DFT results

According to r2SCAN on r2SCAN+rVV10 geometries, an unsupported 5-cation-layer (111) slab cleaved from ferroelectric o-HfO2 (Pca21) (polar axis c, with 1 × (Cl⁻ added on the positive face and H⁺ added on the negative face) per 45 Å² cell) (remark: not checked against measurements; sensitive to the arrangement of H) has an E_vac(P+ face) − E_vac(P− face) of 1.42 eV.
At the PBEsol on r2SCAN+rVV10 geometries level, a freestanding (0001)-oriented film of wurtzite GaN (P63mc, 10 cation layers thick) (2×2 cell, with 3 × (OH⁻ added on the positive face and H⁺ added on the negative face) per 35 Å² cell) (remark: not checked against measurements; sensitive to the arrangement of H) shows an E_vac(P+ face) − E_vac(P− face) of 3.00 eV.
At the LDA on r2SCAN+rVV10 geometries level, an unsupported 8-cation-layer (011) slab cleaved from ferroelectric o-Hf0.5Zr0.5O2 (Pca21) (polar axis c, Hf and Zr in alternate planes, with 2 H2O taken up on each face and 1 × (H⁺ taken off on the positive face and H⁺ added on the negative face) per 37 Å² cell) (remark: not checked against measurements; sensitive to the arrangement of H) shows an E_vac(P+ face) − E_vac(P− face) of 1.20 eV.
According to r2SCAN on r2SCAN+rVV10 geometries, an unsupported 8-cation-layer (011) slab cleaved from ferroelectric o-ZrO2 (Pca21) (polar axis c, with 1 H2O taken up on each face per 38 Å² cell) (remark: not checked against measurements; it may have no barrier to the lower form; sensitive to the arrangement of H; only metastable) has an E_vac(P+ face) − E_vac(P− face) of -1.92 eV.